{"compound": "Ru3CoNiAl5", "space_group": "P4mm", "system": "(110) surface, 8.3 Å film", "method": "LDA", "work function [eV]": 5.00}
{"compound": "Ba2MgAu", "space_group": "R3m", "system": "(11-20) surface, 19.0 Å film", "method": "vdW-DF-C09", "work function [eV]": 1.64}
{"compound": "AlCo2Ir", "system": "film with its surfaces parallel to the (110) planes, approx. thickness 7 Å, Ag instead of the outermost Al", "method": "HSE06", "remark": "doubtful", "work function [eV]": 4.61}
{"compound": "tetragonal AgGe2Hf(101) slab", "space_group": "P4/nmm", "system": "slab thickness = 3.6 Å", "method": "v2-sregTM", "work function [eV]": 4.56}
{"compound": "Ag3CuAl2", "space_group": "P4mm", "system": "(110) surface, 6.4 Å film", "method": "LDA", "work function [eV]": 4.61}
{"compound": "tetragonal La4OZn2(001) slab", "space_group": "I4/mmm", "system": "slab thickness = 14.6 Å", "method": "HSE12", "work function [eV]": 2.11}
{"compound": "tetragonal AgFeSc2(110) slab", "space_group": "P4/mmm", "system": "slab thickness = 4.4 Å", "method": "LDA", "remark": "doubtful", "work function [eV]": 3.25}
{"compound": "tetragonal FeOPdTe(101) slab", "space_group": "P4/nmm", "system": "slab thickness = 3.5 Å", "method": "PBEsol+SOC", "remark": "doubtful: the cells may differ in a second way, such as a distortion that only some of them made, so their differences needn't come from the stated change", "work function [eV]": 4.78}
{"compound": "SrNiCu2", "space_group": "R3m", "system": "(11-20) surface, 6.2 Å film", "method": "PBEsol", "work function [eV]": 3.62}
{"compound": "hexagonal Al2Pt3Sc(10-10) slab", "space_group": "P6_3/mmc", "system": "slab thickness = 11.1 Å", "method": "LDA", "work function [eV]": 4.40}
{"compound": "Ti2MoGe2", "space_group": "P4/mbm", "system": "(101) surface, 12.3 Å film", "method": "HSE06", "work function [eV]": 4.00}
{"compound": "tetragonal IrTa4(100) slab", "space_group": "I4/m", "system": "slab thickness = 10.7 Å", "method": "PBEsol", "work function [eV]": 3.92}
{"compound": "C4NbZr4", "system": "film with its surfaces parallel to the (001) planes, film thickness ~9 Å, plane indexed on the ordered lattice, Ge replacing the outermost C atoms", "method": "optB88-vdW", "work function [eV]": 4.67}
{"compound": "BaIn2Rh", "system": "film with its surfaces parallel to the (001) planes, approx. thickness 8 Å, Ga instead of the outermost In", "method": "r2SCAN", "work function [eV]": 3.56}
{"compound": "tetragonal Ag5Cu(110) slab", "space_group": "P4/mmm", "system": "slab thickness = 6.0 Å", "method": "PBEsol", "work function [eV]": 4.50}
{"compound": "Ta3C2", "space_group": "R-3c", "system": "(10-11) surface, 9.0 Å film", "method": "HSE03", "work function [eV]": 3.60}
{"compound": "tetragonal IrRhTi4(101) slab", "space_group": "P4/mmm", "system": "slab thickness = 8.7 Å", "method": "HSE06", "work function [eV]": 3.32}
{"compound": "orthorhombic BiSc5Se4(100) slab", "space_group": "Immm", "system": "slab thickness = 7.8 Å", "method": "HSEsol", "work function [eV]": 3.39}
{"compound": "tetragonal BiIn(101) slab", "space_group": "P4/nmm", "system": "slab thickness = 3.5 Å", "method": "PBEsol", "work function [eV]": 4.27}
{"compound": "tetragonal HfNbPdTi(110) slab", "space_group": "P4mm", "system": "slab thickness = 4.6 Å", "method": "MVS", "work function [eV]": 4.00}
{"compound": "NbS2", "system": "arsenic incorporated on the sulfur sublattice in a sheet, on 1 of 24 sublattice sites", "method": "r2SCAN", "work function [eV]": 5.55}
{"compound": "orthorhombic Al6CoGa2(001) slab", "space_group": "Immm", "system": "slab thickness = 12.4 Å", "method": "PBEsol", "remark": "doubtful: the k-mesh, or the interpolation on it, may be too coarse", "work function [eV]": 4.49}
{"compound": "tetragonal Cu4NiPt5(110) slab", "space_group": "P4/mmm", "system": "slab thickness = 7.7 Å", "method": "HSE12", "remark": "doubtful", "work function [eV]": 5.04}
{"compound": "hexagonal MoPd3Pt3(0001) slab", "space_group": "P6_3/m", "system": "slab thickness = 11.2 Å", "method": "r2SCAN+rVV10", "work function [eV]": 5.25}
{"compound": "tetragonal NiRuW2(100) slab", "space_group": "I4/mmm", "system": "slab thickness = 7.6 Å", "method": "r2SCAN", "work function [eV]": 4.61}
{"compound": "monoclinic Ga2Sc3Zn7(100) slab", "space_group": "C2/m", "system": "slab thickness = 8.5 Å", "method": "r2SCAN", "work function [eV]": 3.76}
{"compound": "tetragonal ordered Hf0.2Zr0.8Zn(110) slab", "space_group": "P4/mmm", "system": "slab thickness = 4.6 Å", "method": "r2SCAN", "work function [eV]": 3.95}
{"compound": "Ga", "system": "film with its surfaces parallel to the (010) planes, slab thickness of about 12 Å", "method": "HSE06", "work function [eV]": 4.38}
{"compound": "tetragonal AlIrSc2(110) slab", "space_group": "P4/mmm", "system": "slab thickness = 4.7 Å", "method": "HSE06", "work function [eV]": 3.78}
{"compound": "cubic IrPtSi(110) slab", "space_group": "F-43m", "system": "slab thickness = 6.0 Å", "method": "r2SCAN+D3(BJ)-ATM", "work function [eV]": 5.29}
{"compound": "YNbSi", "space_group": "I4/mmm", "system": "(100) surface, 5.9 Å film", "method": "HSE06", "work function [eV]": 3.65}
{"compound": "MoV", "system": "film with its surfaces parallel to the (001) planes, ~12 Å slab cut parallel to the {100} planes of the cubic parent structure", "method": "r2SCAN", "work function [eV]": 3.99}